Simulation summary

| formula | symmetry | case | theory | computed band gap [eV] | expt. |
|---|---|---|---|---|---|
| Mg2Ge2Sb3As | C2 | - | LC-ωPBE | 5.10 | - |
| Ta5Mo4Pt | P4/mmm | - | HSE06 | 0.00 | - |
| Ir3InAl2 | P4/mmm | (110) surface, 8.4 Å film | HSE06 | 0.00 | - |
| Hf2SnGeO8 | I-4m2 | - | DSH | 6.21 | - |
| InAl4AsSb4 | R3m | (11-20) slab, film 6.5 angstroms in thickness | HSE06 | 0.68 | - |
| Sr3CaS4 | P4/mmm | (110) slab, film 14.7 angstroms in thickness | r2SCAN | 2.92 | - |
| GdS2 | P21/c | (001) slab, film 7.8 angstroms in thickness | HSE06 | 2.64 | - |
| PdAu2Al6 | Immm | (001) slab, film 12.6 angstroms in thickness | HSEsol+SOC | 0.00 | - |
| Ca2BiAs | P4/mmm | (110) slab, film 7.5 angstroms in thickness | HSE06 | 0.00 | - |
| RuCuZn2 | Fm-3m | - | rVV10 | 0.00 | - |
| In3Te2 | R-3m | - | HSE06 | 0.00 | - |
| Co3Pt | I4/mmm | (100) slab, film 9.0 angstroms in thickness | r2SCAN | 0.00 | - |
| InGaAs2 | Pmc21 | (010) slab, film 14.4 angstroms in thickness | r2SCAN+D3(BJ) | 0.88 | Ga0.5In0.5As (alloy, F-43m): band gap 0.72 eV (polycrystal, 300 K, direct, n = 5e16 to 2.5e18 cm-3, photoconductivity) |
| Ti3Mo | Imma | (110) slab, film 6.8 angstroms in thickness | r2SCAN | 0.00 | - |
| AuInBi | P63mc | (11-20) slab, film 6.7 angstroms in thickness | HSE06 | 0.00 | - |
| AgGaP2Se6 | C2 | - | HSE06+D3 | 1.48 | AgGaP2Se6 (β, trigonal): band gap 1.91 eV |